{"compound": "2H-aluminum nitride", "system": "Mg_Al-Si_Al complex, in its lowest form at each charge", "method": "HSE", "remark": "not checked against measurements", "relaxation volume (charge +1, Fermi level at the valence band top) [Å³]": 1.8, "relaxation volume (charge +1, Fermi level at the conduction band bottom) [Å³]": 8.7, "slope of the formation energy with tensile biaxial strain in the (001) plane (charge +1, Fermi level at the valence band top) [meV/%]": 0, "slope of the formation energy with tensile strain under uniaxial stress along [100] (charge +1, Fermi level at the valence band top, minimum over orientations) [meV/%]": -9, "slope of the formation energy with tensile strain under uniaxial stress along [100] (charge +1, Fermi level at the valence band top, maximum over orientations) [meV/%]": 5}
{"compound": "non-crystalline In–Ga–Zn oxide with [In]:[Ga]:[Zn] = 2:1:3", "system": "In atom (bonded to 6 O; 3.07 Å from the defect) at interstitial H (charge -1; as H on metal; nearest metals Zn at 1.6 Å, Zn at 1.7 Å, In at 2.9 Å, In at 3.1 Å and Zn at 3.3 Å)", "method": "LAK on r²SCAN geometries", "remark": "such values missed their lab check, which had only other elements; a learned potential made the glass; usually not the lowest form at this charge", "quadrupole coupling C_Q of ¹¹⁵In [MHz]": -83}
{"compound": "Si-for-Hf substitution at the (100)-plane 180° ferroelectric domain wall in o-phase (Pca2_1) Hf0.5Zr0.5O2", "system": "with the tetragonal pattern kept and the polar layers in register, cations ordered in planes that alternate along c, charge 0, defect at (0, 0, 0) of the non-polar parent's cell, one defect per 51 Å² of wall", "method": "r²SCAN+rVV10", "remark": "not checked against measurements; the defect partly reverses its neighbours", "size of its energy difference between the two domains [eV]": 0.015}
{"compound": "dissociative electron ionisation of isolated Hf(NH3) (products: Hf, NH3⁺, 2 e⁻)", "method": "CCSD(T)//ωB97X-D3(BJ)", "remark": "not checked against measurements; an atom's spin-orbit lowering may be too small", "thermochemical threshold energy at 0 K [eV]": 10.71}
{"compound": "the gas-phase reaction Ti(OEt)4 → Ti(OH)(OEt)3 + C2H4", "method": "r²SCAN-D4//PBE0-D3(BJ)", "remark": "not checked against measurements", "activation enthalpy at 298 K (one step) [kJ/mol]": 244.3}
{"compound": "gaseous Mo(PhEt)(CO)⁻", "system": "doublet, anion of: carbonyl(ethylbenzene)molybdenum", "method": "PBE0-D3(BJ)//ωB97X-D3(BJ)", "electronic energy of the quartet relative to the doublet [eV]": 0.26}
{"compound": "titanium aluminide", "space_group": "P4/mmm, #123", "system": "C bound to the Al vacancy, C next to 4 Ti and 1 Al", "method": "PBEsol on rescaled r²SCAN geometries", "remark": "not checked against measurements; run without spin, though r2SCAN would give the crystal moments", "binding energy of interstitial C to the vacancy (positive if they attract, without zero-point energy) [eV]": 0.11, "binding energy of interstitial C to the vacancy (positive if they attract, with zero-point energy from r2SCAN) [eV]": 0.11}
{"compound": "aqueous cleavage of the Ga-O bond of Ga(OH)2(H2O)-OZn(OH)(H2O)2 (a cluster model of an oxide of In, Ga, Zn or Sn, such as IGZO or ITO) by H2O2 (keeping its O-O bond)", "system": "3 further explicit waters, etchant at 1 mol/L, a path on which the metal first binds the new group", "method": "ωB97M-V/SMD//B3LYP-D4", "remark": "this method missed its lab check; includes the metal's uptake of water; the metal may hold too few waters; forms with a further bridge, which can be much lower, were left out", "electronic energy of the reactant complex relative to the separated reactants [kJ/mol]": -75.1, "electronic energy of the first transition state relative to the separated reactants (Ga-O forms and H transfer) [kJ/mol]": -31.5, "electronic energy of the intermediate relative to the separated reactants (with the bond whole and a new group other than water on the metal) [kJ/mol]": -64.6, "electronic energy of the second transition state relative to the separated reactants (Ga-O breaks) [kJ/mol]": -14.1, "electronic energy of the product complex relative to the separated reactants [kJ/mol]": -49.9}
{"compound": "rhodium silicide (011)", "space_group": "Pnma, #62", "system": "outer planes as cut: Si2/Si2/Rh2/Rh2 at depths of 0.0/1.1/1.8/2.1 Å, axes: 5.6 × 3.1 × 6.4 Å", "method": "rev-vdW-DF2", "remark": "not checked against measurements", "surface energy (at mid-range chemical potentials) [J/m²]": 2.0, "surface energy (Si-poor limit) [J/m²]": 2.4, "surface energy (Si-rich limit) [J/m²]": 1.6}
{"compound": "Co3HfB2", "space_group": "P6/mmm, #191", "system": "r2SCAN structure", "method": "r²SCAN + Boltzmann transport with a constant relaxation time", "remark": "this method missed its lab check on Hall coefficients for a constant mean free path; the lattice has imaginary phonons at 295 K in one or more functionals; so anisotropic that a polycrystal's value can lie far from the mean", "ordinary weak-field Hall coefficient at 295 K (negative if electron-like) (field along a) [×10⁻¹⁰ m³/C]": 1.09, "ordinary weak-field Hall coefficient at 295 K (negative if electron-like) (field along c) [×10⁻¹⁰ m³/C]": -1.75, "ordinary weak-field Hall coefficient at 295 K (negative if electron-like) (averaged over directions) [×10⁻¹⁰ m³/C]": 0.142}
{"compound": "ScBr3/Al3Sc(111) with mixed Al/Sc termination", "method": "optB88-vdW//rev-vdW-DF2", "remark": "the same calculation in rev-vdW-DF2 missed its lab check on binding energies", "harmonic free energy of adsorption at 10 Pa (200 °C) [eV]": -1.90, "harmonic free energy of adsorption at 10 Pa (300 °C) [eV]": -1.62, "harmonic free energy of adsorption at 10 Pa (400 °C) [eV]": -1.35}
{"compound": "gaseous PdBr", "method": "ωB97M-V//PBE0-D3(BJ)", "ground-state spin multiplicity": 2}
{"compound": "outward diffusion of H at the Si-terminated C54-TiSi2(111) surface", "system": "axes a < b < c, the most weakly bound atom of an adsorbed layer of 10.3 H atoms/nm² (7 per cell), with the others left on the surface, from its most stable site up to 2.15 Å deep to that on the surface", "method": "rev-vdW-DF2", "remark": "not checked against measurements; the clean surface is partly reconstructed; the shallow and deep sites lie at nearly one depth; the layer reconstructs the surface, and other reconstructions may be lower", "overall barrier (without zero-point energy) [eV]": 0.43, "zero-point correction to the barrier [eV]": -0.03, "rate prefactor (300 °C) [s⁻¹]": 9e+12}
{"compound": "CH3CHNCH3* dissociation to CH3CNCH3* + H* on the NiAl(110) surface exposing both Al and Ni", "method": "harmonic transition-state theory on rev-vdW-DF2", "remark": "this method missed its lab check on barriers", "log10 of the forward rate constant in s⁻¹ (200 °C)": 7.3, "log10 of the forward rate constant in s⁻¹ (300 °C)": 7.9, "log10 of the forward rate constant in s⁻¹ (400 °C)": 8.4, "log10 of the backward rate constant in s⁻¹ (300 °C, per site at unit coverages)": 7.2, "log10 of the reaction probability per collision from the gas (300 °C)": -0.5}
{"compound": "α-quartz SiO2(0001) surface at a geminal hydroxyl coverage of 9.7 nm⁻²", "system": "surface O atom (bonded to H and Si, and to Hf of the adsorbate; donating an H bond to O; 0.1 Å above the adsorbate-free surface's top heavy atom) beside the adsorbed product of the step O-H* + HfCl4 → O-HfCl3* + HCl, coverage 0.70 per nm²", "method": "PBEsol ΔSCF on r²SCAN+rVV10 geometries", "remark": "its lab check passed, but had no case like this; the product may have lower forms", "core-level O 1s binding energy (from the vacuum level of the adsorbate-free surface, calibrated to one measured line) [eV]": 538.96, "core-level O 1s binding-energy shift (relative to the substrate's own line) [eV]": 0.99}
{"compound": "diffusion of N within the plane of the Σ3 (111)/[1-10] symmetric tilt GB of FCC Rh", "method": "RPBE", "remark": "the same calculation in r2SCAN missed its lab check", "segregation energy from its most stable site in bulk Rh (negative if bound) [eV]": 0.00}
{"compound": "the gas-phase dissociation Nb(NtBu)Cl2 → Nb(NtBu)Cl + Cl", "method": "ωB97M-V//ωB97X-D3(BJ)", "remark": "not checked against measurements", "bond dissociation energy at 0 K [eV]": 4.96}
{"compound": "clean Mo(110)", "system": "W atom (in C4O4W; bonded to 4 C and O, and to 2 Mo of the surface) of the adsorbed product of the step W(CO)5* → W(CO)4* + CO* (earlier: W(CO)6 dissociates at its bond to CO), coverage 0.89 per nm²", "method": "RPBE ΔSCF on r²SCAN+rVV10 geometries", "remark": "its lab check passed, but had no case like this; its calibration, in a metal, may not carry over; the product may have lower forms; less sure for a transition metal in a compound", "core-level W 4f7/2 binding energy (from the Fermi level, calibrated to one measured line) [eV]": 31.62}
{"compound": "oxidation of the Ge–Te bond in the GeTe cluster model GeH2(OH)-TeGeH3 by Br2 in aqueous solution", "system": "3 further explicit waters, etchant at 1 mol/L, multistep oxidation", "method": "LC-ωPBE-D3(BJ)/SMD//B3LYP-D4", "remark": "this method missed its lab check", "Gibbs energy of the reactant complex relative to the separated reactants (25 °C) [kJ/mol]": 43.8, "Gibbs energy of the intermediate relative to the separated reactants (with the bond whole, 25 °C) [kJ/mol]": -55.6, "Gibbs energy of the product complex relative to the separated reactants (25 °C) [kJ/mol]": -142.9}
{"compound": "zinc-blende GaAs", "space_group": "F-43m", "system": "Ir on Ga's site", "method": "DD-RSH-CAM", "remark": "a charge may not be stable", "highest stable charge [e]": 2, "lowest stable charge [e]": -2}
{"compound": "reaction Co(CH2CHCH2)(CO)3(g) → Co(s) + C2H4(g) + 1/2 C2H2(g) + 3 CO(g)", "method": "optB88-vdW//rev-vdW-DF2", "remark": "this method missed its lab check, putting depositions too far uphill", "electronic reaction energy [eV]": 3.69, "reaction free energy with each gas at 1 bar (200 °C) [eV]": 0.99, "reaction free energy with each gas at 1 bar (300 °C) [eV]": 0.48, "reaction free energy with each gas at 1 bar (400 °C) [eV]": -0.02}
{"compound": "non-crystalline In–Ga–Zn oxide with [In]:[Ga]:[Zn] = 3:2:1", "system": "Ga atom (neighbours O at 1.85, 1.86 and 1.86 Å; nearest metal In at 2.89 Å; 1.96 Å from the defect) with the most spin in its sphere at an O vacancy holding one H (charge 0; as H on metal; the missing O was bonded to 1 In, 2 Ga and 1 Zn; nearest metals In at 1.8 Å, Ga at 2.0 Å, Zn at 2.2 Å, Ga at 2.5 Å and Ga at 3.5 Å)", "method": "HSE06 on r²SCAN geometries", "remark": "not checked against measurements; a learned potential made the glass; it may ionize in a larger cell; this method's Ga and In couplings were 30 to 70% too small in two measured radicals; the isotropic part lacks core polarization; this form is never the stable one in HSE06", "isotropic ⁶⁹Ga hyperfine coupling [MHz]": 1209, "principal ⁶⁹Ga hyperfine value (smallest in size) [MHz]": 1158, "principal ⁶⁹Ga hyperfine value (middle in size) [MHz]": 1159, "principal ⁶⁹Ga hyperfine value (largest in size) [MHz]": 1309}
{"compound": "amorphous Ga-Zn oxide (Ga:Zn = 1:1)", "system": "O atom (neighbours Ga at 1.84 Å (which has 4 O), Ga at 1.84 Å (4 O), Zn at 2.03 Å (4 O); 2.49 Å from the defect) at interstitial H (charge 0; as H on metal; nearest metals Zn at 1.7 Å, Zn at 1.8 Å, Ga at 3.2 Å, Ga at 3.3 Å and Ga at 3.3 Å)", "method": "r²SCAN", "remark": "a learned potential made the glass; the structure isn't a minimum in HSE06; this form is never the stable one in HSE06", "isotropic ¹⁷O hyperfine coupling [MHz]": -31.6, "principal ¹⁷O hyperfine value (smallest in size) [MHz]": -19.7, "principal ¹⁷O hyperfine value (middle in size) [MHz]": -19.8, "principal ¹⁷O hyperfine value (largest in size) [MHz]": -55.4}
{"compound": "CCCCC* → CCCC* + C* on Ru/Si-terminated RuSi(110) (CsCl structure)", "method": "rev-vdW-DF2", "C-C distance in the transition state (breaking bond) [Å]": 2.04, "magnitude of the transition state's imaginary frequency (rigid slab) [cm-1]": 382, "net Bader charge on the adsorbate in the transition state [e]": -3.43, "zero-point correction to the forward barrier [eV]": -0.06}
{"compound": "amorphous Si3N4 with 4.3 NH2 and 4.3 NH per 100 Å² of surface", "system": "HfCl4 adsorbed on a full inhibitor layer of butylamine (bound by BuNH2 → C4H11N*; 1.7 per nm²), less one molecule per cell,, 1.16 nm² cell", "method": "optB88-vdW//r²SCAN+rVV10", "remark": "not checked against measurements; one patch of a glass that a learned potential made; the slab has a lower form", "molecular adsorption energy (negative if bound) [eV]": -2.68}
{"compound": "amorphous InGaZnO4 with 6.9 OH per nm²", "system": "surface O atom (bonded to H and Ga, and to W of the adsorbate; donating an H bond to O; 1.4 Å below the adsorbate-free surface's top heavy atom) beside the adsorbed product of the step O-H* + WF6 → O-WF5* + HF, coverage 0.86 per nm²", "method": "r²SCAN ΔSCF on r²SCAN+rVV10 geometries", "remark": "its lab check passed, but had no case like this; one small patch, and a learned potential made the glass; the surface is metastable, as it has a lower form; the product may have lower forms", "core-level O 1s binding energy (from the vacuum level of the adsorbate-free surface, calibrated to one measured line) [eV]": 537.15, "core-level O 1s binding-energy shift (relative to the substrate's own line) [eV]": 2.60, "initial-state part of the O 1s shift (relative to the substrate's own line) [eV]": 1.48, "final-state (screening) part of the O 1s shift (relative to the substrate's own line) [eV]": 1.12}
{"compound": "polar orthorhombic (Pca21) ZrO2 with Sr on 3.12% of the cation sites and compensating vacancies on 1.56% of the O sites", "system": "(111) film at +2% biaxial strain, one quasi-random Zr31SrO63 cell, single domain, axis 1 the long one and 3 along the polarization as counted from fluorite", "method": "DFT-LDA", "remark": "not checked against measurements", "piezoelectric constant e33 [C/m²]": -1.44, "piezoelectric constant e31 [C/m²]": -1.18, "piezoelectric constant e32 [C/m²]": -1.84, "piezoelectric constant e15 [C/m²]": -0.21, "piezoelectric constant e24 [C/m²]": 0.79}
{"compound": "Ni-doped m-ZrO2 (P21/c), 9.38 cat% Ni, with 4.69% compensating O vacancies", "system": "stress-free, one quasi-random Zr29Ni3O61 cell", "method": "r²SCAN+rVV10", "effective coordination number of Ni": 5.1, "mean bond length of Ni [Å]": 2.057, "effective coordination number of Zr": 6.5, "mean bond length of Zr [Å]": 2.130, "effective coordination number of O": 3.4, "mean bond length of O [Å]": 2.126}
{"compound": "Co at the Σ5 (210)[001] symmetric tilt grain boundary in bcc Nb", "system": "one solute atom per 0.98 nm²", "method": "GGA-PBEsol", "remark": "only its sign in r2SCAN was checked against measurements; the two sides sheared, so it depends on the coverage", "Rice-Wang change in the work of separation per solute atom (negative if embrittling) (solute left where the cleavage finds it) [eV]": 0.72}
{"compound": "short-circuited Al(111)/wurtzite Al0.67Sc0.33N(0001)/Al(111) capacitor", "system": "8 cation planes thick, ordered alloy with zigzag chains of the rarer cation, fcc Al strained to fit the film, abrupt single-domain model", "method": "PBEsol on r²SCAN+rVV10 geometries", "remark": "not checked against measurements; an electrode reconstructed", "out-of-plane electric field in the film (negative if it opposes the polarization) [MV/cm]": 0.8}
{"compound": "reaction Ir(acac)3* → Ir(CH3C(O)CC(CH3)O)(acac)2* + H* on Ir(111) precovered with 23.6 B per nm²", "system": "1.61 nm² cell, acac: acetylacetonate", "method": "optB88-vdW//rev-vdW-DF2", "remark": "the same calculation in rev-vdW-DF2 missed its lab check on clean surfaces' barriers; the search may have missed a lower arrangement of the layer", "activation barrier from the adsorbed reactant [eV]": 1.63, "energy of the transition state relative to the gas-phase reactant [eV]": -0.22}
{"compound": "2H-tungsten diselenide", "system": "Br_Se", "method": "DD-RSH-CAM", "remark": "a further charge may be stable; this method missed its lab check", "highest stable charge [e]": 1, "lowest stable charge [e]": 0.00}